Computed values

Compound & Symmetry & System & Method & V/N [A^3/atom] \\
\hline
Co$_{3}$Si$_{2}$ & P4/mmm & - & SevenNet-0 (machine-learned potential) & 10.9 \\
CaIr2In9 & P6/mmm & - & MACE-MPA-0 (machine-learned potential) & 24.5 \\
Ni$_{5}$Cu & P$\bar{6}$m2 & under biaxial strain of +0.75% in the (0001) plane & MEAM (force field) & 11.2 \\
InGa$_{2}$Al$_{3}$As$_{6}$ & P3m1 & uniaxial strain ∥ [11$\bar{2}$0]: -0.8% & MACE-MPA-0+D3(BJ) (machine-learned potential) & 23.7 \\